First-principles data

C9H7FeO4 (P-1) / r2SCAN+rVV10 / bulk modulus B: 16 GPa
SrLaCuAlO₅ (Pbcm, orthorhombic) / r2SCAN / E(VB) − E(VB−1) in the spin channel of the valence-band maximum: 0.48 eV